Simulation summary

According to HSE06, Ag on Zn's site next to Na on Zn's site in wurtzite ZnO (P63mc) (in its lowest form at each charge) (remark: the pair may not be bound; not checked against measurements) has a (-1/-2) charge transition level above the VBM at -1.5% hydrostatic volume change of 1.882 eV, a (-1/-2) charge transition level above the VBM at +1.5% hydrostatic volume change of 1.849 eV, a (-1/-2) charge transition level above the VBM at -2% biaxial strain in the (001) plane of 1.921 eV, a defect level E(-1/-2) − Ev in the most stable orientation, uniaxially stressed along [100] to -1% strain of 1.857 eV and a defect level E(-1/-2) − Ev in the most stable orientation, uniaxially stressed along [100] to +1% strain of 1.852 eV.